KSF5 [Cc] was studied in r2SCAN, where its field gradient Vzz (K) equals 0.80 ×10²¹ V/m², its field gradient's asymmetry (K) equals 0.61, its quadrupole coupling size (K) equals 1.17 MHz, its highest NQR line (K) equals 0.621 MHz, its field gradient Vzz (S) equals -14.6 ×10²¹ V/m² and its field gradient's asymmetry (S) equals 0.01.
NiBi2 [C2/m] was studied in r2SCAN, where its field gradient Vzz (Ni) equals -1.30 ×10²¹ V/m², its field gradient's asymmetry (Ni) equals 0.62, its quadrupole coupling size (Ni) equals 5.08 MHz and its highest NQR line (Ni) equals 2.70 MHz.